Zn5Cd2S7 [Cm, #8], Mg atom occupying a Cd lattice site (MgCd) (site 1 of 2), 1 in 4
functional: r2SCAN
computed widest band gap in the vicinity of the Fermi level: 2.389 eV
computed E_LUMO − E_HOMO: 2.389 eV

SnGe2SiSe8 [P-4, #81], As atom occupying a Se lattice site (AsSe) (next to 1 Ge and 1 Si), 1 in 16
functional: r2SCAN
computed widest band gap in the vicinity of the Fermi level: 0.990 eV
computed E_LUMO − E_HOMO: 0.990 eV